First-principles data

With DFT-PBEsol, we obtain for GaAlNAs in #17 a volume of 16.0 Å³ per atom.